At the PBEsol level, SnGeSi₆O₁₆ (space group C2) shows an a-axis length of 15.87 Å, a b lattice parameter of 7.135 Å, a c lattice constant of 7.161 Å, a calculated density of 2.819 g/cc, an average distance from each atom to its closest neighbor of 1.652 Å and an angle β between the conventional lattice vectors a and c of 116.5 degrees.